First-principles data

r2SCAN gives monoclinic Y₂Rh₂Zn₃ (C2/m, monoclinic) a partial DOS of Y 4d states at E_F per eV and Y atom of 0.64, a partial DOS of Rh 4d states at E_F per eV and Rh atom of 0.35 and a partial DOS of Zn 3d states at E_F per eV and Zn atom of 0.011.

r2SCAN gives orthorhombic YSc₂S₃ (Immm, orthorhombic) a partial DOS of Y 4d states at E_F per eV and Y atom of 0.67, a partial DOS of Sc 3d states at E_F per eV and Sc atom of 0.92 and a partial DOS of S 3p states at E_F per eV and S atom of 0.068.

r2SCAN gives cubic Ca₆Mg₂Rh (Fm3̄m, cubic) a partial DOS of Ca 3d states at E_F per eV and Ca atom of 0.58 and a partial DOS of Rh 4d states at E_F per eV and Rh atom of 0.13.

r2SCAN gives tetragonal NbPd₆Sb (P4/mmm, tetragonal) a partial DOS of Nb 4d states at E_F per eV and Nb atom of 1.08, a partial DOS of Pd 4d states at E_F per eV and Pd atom of 0.37, a partial DOS of Sb 5s states at E_F per eV and Sb atom of 0.022 and a partial DOS of Sb 5p states at E_F per eV and Sb atom of 1.18.

r2SCAN gives tetragonal RhPd₆Au (P4/mmm, tetragonal) a partial DOS of Rh 4d states at E_F per eV and Rh atom of 1.40, a partial DOS of Pd 4d states at E_F per eV and Pd atom of 1.00 and a partial DOS of Au 5d states at E_F per eV and Au atom of 0.32.

r2SCAN gives orthorhombic Cu₂Zn (Cmmm, orthorhombic) a partial DOS of Cu 3d states at E_F per eV and Cu atom of 0.082 and a partial DOS of Zn 3d states at E_F per eV and Zn atom of 0.007.

r2SCAN predicts that tetragonal TbCr₂Si₂ (I4/mmm, tetragonal) has a partial DOS of Tb 5d states at E_F per eV and Tb atom of 0.41, a partial DOS of Cr 3d states at E_F per eV and Cr atom of 0.55 and a partial DOS of Si 3p states at E_F per eV and Si atom of 0.20.

r2SCAN gives orthorhombic CoNi₂ (Cmcm, orthorhombic) a partial DOS of Co 3d states at E_F per eV and Co atom of 0.99 and a partial DOS of Ni 3d states at E_F per eV and Ni atom of 0.69.

r2SCAN predicts that La2Pt4Ge3Si (P-4m2) has a partial DOS of La 5d states at E_F per eV and La atom of 0.73, a partial DOS of La 4f states at E_F per eV and La atom of 0.10, a partial DOS of Pt 5d states at E_F per eV and Pt atom of 0.35, a partial DOS of Ge 4s states at E_F per eV and Ge atom of 0.038, a partial DOS of Ge 4p states at E_F per eV and Ge atom of 0.44 and a partial DOS of Si 3p states at E_F per eV and Si atom of 0.26.

r2SCAN gives tetragonal CrPd₁₂In₃ (P4/mmm, tetragonal) a partial DOS of Cr 3d states at E_F per eV and Cr atom of 1.10, a partial DOS of Pd 4d states at E_F per eV and Pd atom of 0.73, a partial DOS of In 5s states at E_F per eV and In atom of 0.14 and a partial DOS of In 5p states at E_F per eV and In atom of 0.14.

r2SCAN predicts that orthorhombic HfMoAl (Pnma, orthorhombic) has a partial DOS of Hf 5d states at E_F per eV and Hf atom of 0.61, a partial DOS of Mo 4d states at E_F per eV and Mo atom of 0.57 and a partial DOS of Al 3p states at E_F per eV and Al atom of 0.22.

r2SCAN predicts that YNiGa2Al4 (P4/mmm) has a partial DOS of Y 4d states at E_F per eV and Y atom of 0.26, a partial DOS of Ni 3d states at E_F per eV and Ni atom of 0.077, a partial DOS of Ga 4s states at E_F per eV and Ga atom of 0.020, a partial DOS of Ga 4p states at E_F per eV and Ga atom of 0.17 and a partial DOS of Al 3p states at E_F per eV and Al atom of 0.13.

r2SCAN predicts that tetragonal Y₂CoRhB₂N₂ (P4̄m2, tetragonal) has a partial DOS of Y 4d states at E_F per eV and Y atom of 0.17, a partial DOS of Co 3d states at E_F per eV and Co atom of 0.71, a partial DOS of Rh 4d states at E_F per eV and Rh atom of 0.28, a partial DOS of B 2p states at E_F per eV and B atom of 0.069 and a partial DOS of N 2p states at E_F per eV and N atom of 0.033.

r2SCAN gives tetragonal Fe₃IrPd₁₂ (P4/mmm, tetragonal) a partial DOS of Fe 3d states at E_F per eV and Fe atom of 0.64, a partial DOS of Pd 4d states at E_F per eV and Pd atom of 0.48 and a partial DOS of Ir 5d states at E_F per eV and Ir atom of 1.83.

r2SCAN gives monoclinic ScFe₄B₄ (P2₁/m, monoclinic) a partial DOS of Sc 3d states at E_F per eV and Sc atom of 0.45, a partial DOS of Fe 3d states at E_F per eV and Fe atom of 0.77 and a partial DOS of B 2p states at E_F per eV and B atom of 0.13.

r2SCAN+rVV10 predicts that rhombohedral Cs₄ThNp₃Se₈ (R3̄m, rhombohedral) has a partial DOS of Th 6d states at E_F per eV and Th atom of 0.90, a partial DOS of Th 5f states at E_F per eV and Th atom of 0.23, a partial DOS of Np 6d states at E_F per eV and Np atom of 0.62, a partial DOS of Np 5f states at E_F per eV and Np atom of 0.39 and a partial DOS of Se 4p states at E_F per eV and Se atom of 0.044.

r2SCAN predicts that BaNi3Sb2 (C2/m) has a partial DOS of Ba 5d states at E_F per eV and Ba atom of 0.42, a partial DOS of Ni 3d states at E_F per eV and Ni atom of 0.70, a partial DOS of Sb 5s states at E_F per eV and Sb atom of 0.024 and a partial DOS of Sb 5p states at E_F per eV and Sb atom of 0.38.

r2SCAN+rVV10 predicts that trigonal Ba₂LaS₃ (P3̄m1, trigonal) has a partial DOS of Ba 5d states at E_F per eV and Ba atom of 0.29, a partial DOS of La 5d states at E_F per eV and La atom of 0.83, a partial DOS of La 4f states at E_F per eV and La atom of 0.13 and a partial DOS of S 3p states at E_F per eV and S atom of 0.036.

r2SCAN gives tetragonal FeAgZn (P4/nmm, tetragonal) a partial DOS of Fe 3d states at E_F per eV and Fe atom of 0.69, a partial DOS of Ag 4d states at E_F per eV and Ag atom of 0.039 and a partial DOS of Zn 3d states at E_F per eV and Zn atom of 0.011.

r2SCAN+U+rVV10 gives trigonal K₂LiMnCl₆ (P3̄m1, trigonal) a partial DOS of Mn 3d states at E_F per eV and Mn atom of 0.75 and a partial DOS of Cl 3p states at E_F per eV and Cl atom of 0.27.

r2SCAN predicts that monoclinic Pd₃S₂ (C2/c, monoclinic) has a partial DOS of Pd 4d states at E_F per eV and Pd atom of 0.41 and a partial DOS of S 3p states at E_F per eV and S atom of 0.39.

r2SCAN gives monoclinic ordered Ta₀.₅Nb₁.₅Ru₃ (P2₁/m, monoclinic) a partial DOS of Ta 5d states at E_F per eV and Ta atom of 0.25, a partial DOS of Nb 4d states at E_F per eV and Nb atom of 0.58 and a partial DOS of Ru 4d states at E_F per eV and Ru atom of 0.52.

r2SCAN gives rhombohedral Na₄LiCe₃S₈ (R3̄m, rhombohedral) a partial DOS of Ce 5d states at E_F per eV and Ce atom of 0.008, a partial DOS of Ce 4f states at E_F per eV and Ce atom of 4.57 and a partial DOS of S 3p states at E_F per eV and S atom of 0.005.

r2SCAN predicts that tetragonal TaCu₃Zn₂ (P4/mmm, tetragonal) has a partial DOS of Ta 5d states at E_F per eV and Ta atom of 0.95, a partial DOS of Cu 3d states at E_F per eV and Cu atom of 0.10 and a partial DOS of Zn 3d states at E_F per eV and Zn atom of 0.007.